First-principles data

At the PBE0-D3(BJ)//ωB97X-D3(BJ) level, the gas-phase abstraction Ir(EtCp)(chd) + CH3 → Ir(cyclo[CH2CHCHCHCHCH])(EtCp) + CH4 (chd: 1,3-cyclohexadiene) (remark: the same calculation in ωB97M-V missed its lab check on activation energies) shows a 298 K activation enthalpy for the doublet channel measured from the separated-reactant asymptote of 18.8 kJ/mol.
According to RPBE on rescaled rev-vdW-DF2 geometries, Al-doped Mo(111) (one substitutional dopant, site 5.2 Å below the surface) (remark: the same calculation in rev-vdW-DF2 missed its lab check on pure metals) has a reaction energy ΔE for host + Al(s) → Al-substituted host + Mo(s) of -0.09 eV.
According to rev-vdW-DF2, an atomic iodine overlayer on the Mo/Si-terminated tetragonal MoSi₂(110) surface (in-plane cell area 1.25 nm²) (remark: not checked against measurements) has an adsorbate formation energy averaged over the layer, 0.8 nm⁻², with the chemical potential set by I2(g) of -1.77 eV, an adsorbate formation energy averaged over the layer, 1.6 nm⁻², with the chemical potential set by I2(g) of -1.79 eV, an adsorbate formation energy averaged over the layer, 2.4 nm⁻², with the chemical potential set by I2(g) of -1.79 eV, an adsorbate formation energy averaged over the layer, 3.2 nm⁻², with the chemical potential set by I2(g) of -1.80 eV, an adsorbate formation energy averaged over the layer, 4.0 nm⁻², with the chemical potential set by I2(g) of -1.80 eV and an adsorbate formation energy averaged over the layer, 4.8 nm⁻², with the chemical potential set by I2(g) of -1.81 eV.
At the DFT (PBEsol) level, Hf₀.₅Zr₀.₅O₂ (polar orthorhombic Pca2₁) doped with Sm on 12.5% of the cation sublattice and charge-balanced by vacancies on 3.12% of O sites (σ = 0, Hf₁₄Zr₁₄Sm₄O₆₂ SQS (one configuration), monodomain, direction 1 = longest axis, direction 3 = +P defined from the fluorite structure) (remark: not checked against measurements; the polar phase is strongly distorted; functionals disagree widely) shows an e33 of 0.30 C m⁻².
According to rev-vdW-DF2//r²SCAN+rVV10, Co(CO)₃(NO) adsorbate on a fluorinated α-Al₂O₃(0001) slab, 15.3 bridging F atoms/nm² (intact molecule, surface coverage 0.73 nm^-2) (remark: not checked against measurements) has an adsorption energy, defined as E(adsorbate/surface) − E(surface) − E(free adsorbate) of -0.31 eV.
At the PBE0-D3(BJ)//ωB97X-D3(BJ) level, the gas-phase dissociative electron attachment e⁻ + W(O)H → WH + O⁻ (remark: not checked against measurements) shows a thermodynamic energy threshold E_thr at 0 K of 5.54 eV.
At the r²SCAN-D4//ωB97X-D3(BJ) level, the gas-phase dissociative ionization e⁻ + MoO2Cl(OEt) → MoO2Cl⁺ + OEt + 2 e⁻ (remark: not checked against measurements; a structure keeps a stray imaginary mode) shows a thermodynamic energy threshold E_thr at 0 K of 13.41 eV.
According to r²SCAN+rVV10, one Ag adatom on free-standing monolayer 1H-MoS₂ with a 21.8° pentagon/heptagon tilt grain boundary (Mo-Mo bonded) (at its final position after adsorption) has an Ag Bader charge of 0.39 e, a local magnetic moment on the Ag atom from Hirshfeld partitioning of 0.00 μ_B, a total spin magnetic moment of 1 μ_B, a nearest-neighbour Ag–S distance of 2.60 Å and a nearest-neighbour Ag–Mo distance of 2.85 Å.
At the hybrid DFT (HSE06) level, interstitial S inside the layer of free-standing monolayer GaS (remark: not checked against measurements) shows a q = 0 formation energy w.r.t. α-S of 0.27 eV, an E_form of the neutral defect, Ga-rich of 1.82 eV and an E_form of the neutral defect, S-rich of 0.27 eV.
According to ωB97X-D3(BJ), gaseous TaCl4(StBu)⁻ (doublet, anion of: (tert-butanethiolato)tetrachlorotantalum) has a zero-point energy of 3.515 eV.
According to r²SCAN with HSE06 band edges, an Ag atom occupying a Si lattice site in alpha-quartz SiO₂ in P3₂21 (growth conditions chosen to minimise the dopant's formation energy, chemical potentials of 0 eV (Ag) and -6.86 eV (Si) referenced to the elements) (remark: not converged with the cell's size; an unsure finite-size correction; not checked against measurements) has a formation energy (charge +3, Fermi level at VBM) of 3.87 eV, a formation energy (charge -2, Fermi level at VBM) of 13.49 eV and a formation energy (charge -3, Fermi level at VBM) of 20.15 eV.
According to PBE0-D3(BJ)//ωB97X-D3(BJ), the gas-phase dissociation Se(OMe) → Se + OCH3 (remark: not checked against measurements) has a dissociation energy at 0 K of 2.32 eV.
According to RPBE ΔSCF on r²SCAN+rVV10 geometries, a Si atom (bonded to 4 Cl) of intact adsorbed SiCl4 on clean Ru(0001) surface (coverage 0.99 × 10¹⁴ cm⁻²) (remark: its lab check passed, but had no case like this; at best metastable, as a reacted form is lower) has a Si 2p3/2 core-electron binding energy (CEBE) from EF on a scale anchored to one measured line of 103.02 eV.
According to LAK on r²SCAN geometries, an In atom (bonded to 6 O; to 5 O without the defect; 2.71 Å from the defect) at interstitial H (charge -1; as a hydroxyl; nearest metals Zn at 2.6 Å, In at 2.6 Å, In at 2.7 Å, Ga at 3.0 Å and In at 3.4 Å) in amorphous InGaZnO4 (cooled at 270 K/ps) (remark: such values missed their lab check, which had only other elements; a learned potential made the glass; metals trap two of the electrons, and in HSE06 such forms are almost never as stable as charge +1) has a QCC C_Q for In-115 of 246 MHz.
At the RPBE//r²SCAN+rVV10 level, the etch step *ZnF2 + HCl(g) → *ZnF2-Cl + H (on 1 F) (HCl splitting its H-Cl bond) on fluorinated wurtzite ZnO(0001), with 5.6 bridging F per nm² (simulation cell of 1.08 nm²) (remark: not checked against measurements; other bonds change too; the polar slab has an unscreened field; the product isn't quite the equation's) shows a ΔE (separated reactants → product) of -0.53 eV.
At the HSE06 on r²SCAN geometries level, an O atom (bonded to 4 In; 3.18 Å from the defect) at an O vacancy holding one H (charge -1; as H on metal; the missing O was bonded to 2 In and 1 Ga; nearest metals In at 1.4 Å, In at 1.9 Å, Ga at 2.2 Å, In at 3.4 Å and In at 3.4 Å) in amorphous InGaO_x (In/Ga = 2/1) (remark: such values missed their lab check; a learned potential made the glass; metals trap two of the electrons, and in HSE06 such forms are almost never as stable as charge +1) shows a NQCC C_Q for ¹⁷O of 1.93 MHz.
According to hybrid DFT (HSE06), Hf on B's site in BN in F-43m (charge +1) (remark: from a small supercell, whose images affect the defect strongly) has an on-site IFC of Hf (isotropic) of 47.3 eV/Å².
According to hybrid DFT (HSE06), a P atom occupying a Ga lattice site in zincblende GaAs in F4̄3m (charge +1, spin 1/2, about C3v symmetry, nucleus: As with 1 P at 2.46 Å and 3 Ga at 2.48 to 2.49 Å, with the most spin, mean of 3 alike) (remark: the isotropic part lacks core polarization; in a test radical the isotropic part was over 25% off the all-electron value) has an isotropic hyperfine coupling to arsenic-75 of 247 MHz and a b(⁷⁵As) (anisotropic hf term, A∥ = a + 2b) of 51.8 MHz.
At the DD-RSH-CAM level, an I atom occupying a C lattice site in 3C-SiC shows a spectral width of the emission at T = 300 K (h⁺ capture, initial q = +2) of 0.25 eV.
According to ωB97M-V//ωB97X-D3(BJ), gaseous TiF2(NH3) (name: amminedifluorotitanium) (remark: spin-contaminated) has a contribution of titanium 4s atomic orbitals to the molecular orbital holding the excess electron in the relaxed anion of 20 %, a contribution of hydrogen 1s atomic orbitals to the molecular orbital holding the excess electron in the relaxed anion of 12 %, a contribution of nitrogen 2s atomic orbitals to the molecular orbital holding the excess electron in the relaxed anion of 7 %, a contribution from outside the free atoms' occupied shells to the extra electron's orbital in the optimised anion of 59 % and a r_rms of the extra electron's orbital in the relaxed anion of 3.9 Å.
At the ωB97M-V//ωB97X-D3(BJ) level, the gas-phase dissociation WF6(SMe2) → WF5(SMe2) + F (remark: not checked against measurements) shows a dissociation energy at 0 K of 3.78 eV.
According to DFT (r2SCAN), an O atom (bonded to 1 In, 1 Ga and 2 Zn at 1.85 to 2.39 Å) in amorphous In-Ga-Zn oxide (In:Ga:Zn = 3:2:1) (defect-free, quenched sample 1) (remark: such values missed their lab check; a learned potential made the glass) has a NQCC C_Q for ¹⁷O of -2.58 MHz and an asymmetry parameter of the nuclear quadrupole interaction of 0.42.
According to CCSD(T)//ωB97X-D3(BJ), the gas-phase dissociative ionization e⁻ + SnHBr → SnBr + H⁺ + 2 e⁻ (remark: not checked against measurements) has a thermodynamic energy threshold E_thr at 0 K of 16.10 eV.
According to r²SCAN + a Boltzmann size-effect model, Zr₂Al in I4/mcm (Fuchs–Sondheimer p = 0, no grain-boundary scattering, averaged over orientations) (remark: not checked against measurements; its bulk resistivity comes from a calculation that missed its lab check) has a resistivity of a 5 nm wide square wire at 295 K of 71.8 μΩ cm, a resistivity of a 10 nm wide square wire at 295 K of 58.0 μΩ cm, a resistivity of a 20 nm wide square wire at 295 K of 51.4 μΩ cm and a resistivity of a 50 nm wide square wire at 295 K of 47.7 μΩ cm.
At the scalar-relativistic r²SCAN level, an isolated neutral Ag–Ta atom pair (most stable electronic state found) shows an E_HOMO at R = 0.4 Å of -4.76 eV, an E_HOMO at R = 0.45 Å of -4.23 eV, an E_HOMO at R = 0.5 Å of -3.42 eV, an E_HOMO at R = 0.6 Å of -4.18 eV, an E_HOMO at R = 0.7 Å of -4.17 eV and an E_HOMO at R = 0.8 Å of -4.49 eV.
According to PBE0-D3(BJ), the gas-phase reaction AlMe2(NiPr2) → AlMe2(NHiPr) + propene (remark: not checked against measurements) has a one-step activation enthalpy at 298 K of 267.8 kJ/mol and a ΔS‡ (298 K, 1 bar), one step of -1 J/(mol K).
At the HSE06 on r²SCAN geometries level, 3C-SiC:Ga (F-43m, 1.56% of Si sites, [Ga] = 7.6×10²⁰ cm⁻³) (neutral dopants on a regular lattice, r2SCAN cell of the dopant-free crystal, SOC off) (remark: not checked against measurements; its carriers are neither clearly free nor bound; the valence band edge is ill-defined) shows a change in energy with doping of the lowest level arising from valence band edge splitting of -0.302 eV, a spectral weight of the lowest sublevel of the split valence band edge of 18 %, a dopant-induced energy shift of the second-lowest-lying state split from the valence-band edge of 0.139 eV and a share of the valence-band-edge spectral weight in the second-lowest split level of 80 %.
At the optB88-vdW on rev-vdW-DF2 geometries level, an ordered monolayer of the carboxylic acid C9H18O2 (R-COOH → RCOO* + ½ H2, R = octyl) on bare Ag(111) surface (coverage 4.63 molecules nm⁻², 1 per surface cell) (remark: this kind of calculation missed its lab check; such changes were mostly too negative; noisy by about 0.05 eV) shows a work function shift ΔΦ on coating of -0.48 eV.
According to scalar-relativistic LDA, an isolated pair of neutral Rb and Os atoms (lowest electronic state found, relative to the separate atoms) (remark: not checked against measurements; lacks spin-orbit coupling, which matters here) has an interaction energy at a separation of 1.8 Å of 3.779 eV, an interaction energy at a separation of 2 Å of 0.557 eV, an interaction energy at a separation of 2.2 Å of -0.878 eV, an interaction energy at a separation of 2.4 Å of -1.551 eV and an interaction energy at a separation of 2.6 Å of -1.881 eV.
According to rev-vdW-DF2, Ta(NH₃)I₃* → Ta(NH₃)I₂* + I* on the N-terminated ε-TaN(101̄1) surface (remark: this method puts whole depositions too far uphill) has a surface reaction energy ΔE, each adsorbate in its own cell of -0.68 eV.
According to HSE06 on r²SCAN+rVV10 geometries, ZrO₂ (polar orthorhombic Pca2₁) doped with Sc on 12.5% of the cation sublattice and charge-balanced by vacancies on 3.12% of O sites (zero stress, single Zr₂₈Sc₄O₆₂ SQS, lowest-energy unconstrained switching path found, 32 f.u. reversed) (remark: the polar phase is strongly distorted) has a calculated energy band gap (at the transition state) of 5.35 eV.
At the ωB97X-D3(BJ) level, gaseous PH(CF3)⁺ (singlet, rearranged, cation of: hydrido(trifluoromethyl)phosphorus) shows a zero-point energy of 0.639 eV, a lowest vibrational frequency in the harmonic approximation of 115 cm-1 and a highest normal-mode frequency (harmonic) of 2405 cm-1.